DFT results

DFT (PBE) gives the (100) surface of NbCrN (space group P4/nmm) (6.0 Å film) (remark: doubtful) an electron work function of 3.93 eV.
DFT (PBE) gives a NaCl-type SnSe(001) slab (9.0 Å film) (remark: doubtful: it includes the strain energy of another functional's geometry) a surface energy per unit area of 0.28 J/m2.
r2SCAN+D3(BJ) gives P_Se in monoclinic SnSSe (space group #11) (1 in 8) a total magnetization of the cell of 0.999 μB and a largest on-site spin moment of 0.285 μB.
rev-vdW-DF2 predicts that the (11-20) surface of MoP (space group P-6m2) (9.7 Å film) (remark: doubtful: it includes the strain energy of another functional's geometry) has a surface energy per unit area of 2.75 J/m2.
DFT (PBEsol) gives PtFeCo5Ni (space group Immm) an E_form of -0.01 eV atom⁻¹.
DFT (PBEsol) gives the (100) surface of ZrGeO4 (space group I-4m2) (7.7 Å film) an EA of 3.99 eV.
DFT (PBEsol) predicts that a neutral C interstitial in Zr2CSn MAX phase (space group P63/mmc) (32-atom cell) has an electronic density of states near the Fermi level (within about 0.4 eV) of 0.364 states/eV per atom.
LAK gives a half-Heusler YPtSb(110) slab (11.5 Å film) (remark: doubtful: it includes the strain energy of another functional's geometry) a surface energy per unit area of 1.07 J/m2.
PBE0@PBE predicts that a cubic Cs2GeF6(110) slab (space group #225) (9.7 Å film) has an EA of 1.45 eV.
AM05 gives B3 AlP a cell volume per atom of 20.7 Å^3/atom.
PET-MAD-S 1.6 (machine-learned potential) predicts that WMoC (space group Pnc2) has an E_form of -0.10 eV atom⁻¹.
In the lab, HfS2 (P-3m1) shows a = 3.625, c = 5.846 Å (CdI2 type). PBE+D3(BJ) gives 1T-HfS2 a cell parameter a of 3.607 Å and a lattice parameter c of 5.758 Å.